{"formula": "orthorhombic silicon dioxide (SiO2)", "sg": "Ibam", "case": "cadmium-for-silicon substitution (Cd_Si) (site 2 of 2), 16.7% Cd substitution", "xc": "DFT-PBEsol", "refractive index at 193 nm": 1.664, "extinction coefficient at 193 nm": 0.214}
{"formula": "orthorhombic Pd3CuZn", "sg": "Cmcm", "xc": "DFT-PBEsol", "remark": "doubtful", "density of states within about 0.2 eV of the Fermi level [states/eV per atom]": 0.475}
{"formula": "Mg3RhAg2", "sg": "P-3m1", "case": "(10-10) surface, 11.8 Å film", "xc": "DFT (r2SCAN)", "calculated band gap [eV]": 0.00}
{"formula": "monoclinic Pt2Ag", "sg": "P2/m", "xc": "DFT (LDA)", "density of states within about 0.4 eV of the Fermi level [states/eV per atom]": 0.965}
{"formula": "cubic Ba2MgPtO6", "sg": "Fm-3m", "case": "neutral oxygen-site vacancy (V_O), 30-atom cell, chemical potentials of the pure elements", "xc": "hybrid DFT (HSE06)", "remark": "doubtful: it includes the strain energy of another functional's geometry", "defect formation energy [eV]": 0.26}
{"formula": "La2PdAl6", "case": "(10-10)-oriented film, ca. 10 Å thick, in the ordered crystal's own setting", "xc": "MS0", "work function [eV]": 3.05}
{"formula": "Y2ZnIn", "case": "(110)-oriented film, roughly 10 Å in thickness, outermost In sites occupied by Pb", "xc": "hybrid DFT (HSE06)", "work function [eV]": 3.67}
{"formula": "Cs2RbFeF6", "sg": "Fm-3m", "xc": "r2SCAN+rVV10", "energy of formation [eV/atom]": -2.98}
{"formula": "cubic TaCoCuAl", "sg": "F-43m", "case": "(110) facet, d_slab = 4.2 Å", "xc": "optB86b-vdW", "electron affinity [eV]": 4.65}
{"formula": "tetragonal BaAgSF", "sg": "P4/nmm", "case": "(100) facet, d_slab = 8.4 Å", "xc": "DFT (r2SCAN)", "electron affinity [eV]": 2.19}
{"formula": "V2S", "sg": "P4/nmm", "case": "neutral S-on-V antisite (14-fold site), 24-atom cell", "xc": "HSE06+D3(BJ)", "density of states within about 0.4 eV of the Fermi level [states/eV per atom]": 0.487}
{"formula": "In2GaAl2N5", "sg": "I-4m2", "case": "neutral Ga-on-Al antisite, 50-atom cell, from the pure elements", "xc": "vdW-DF3-opt2", "remark": "doubtful: it includes the strain energy of another functional's geometry", "defect formation energy [eV]": 1.97}
{"formula": "Au3GeSb", "sg": "P-1", "case": "(100) surface, 8.5 Å film", "xc": "PBEsol+D3(BJ)", "density of states within about 0.2 eV of the Fermi level [states/eV per atom]": 0.335}
{"formula": "monoclinic Ti4Nb2CN5", "sg": "C2/m", "case": "(100) facet, d_slab = 4.5 Å", "xc": "DFT-PBEsol", "surface energy [J/m2]": 2.84}
{"formula": "tetragonal manganese distannide (MnSn2)", "sg": "I4/mcm", "expt.": "ordered moment = 2.33 μB (tetragonal, for Mn, 4.2 K)", "xc": "BEEF-vdW", "density of states within about 0.4 eV of the Fermi level [states/eV per atom]": 0.760, "spin polarisation near the Fermi level [%]": -25.77, "largest spin moment on one atom [μB]": 2.915}
{"formula": "orthorhombic TaPt2", "sg": "Immm", "case": "(010) facet, d_slab = 9.8 Å", "xc": "hybrid DFT (HSE06)", "calculated band gap [eV]": 0.00}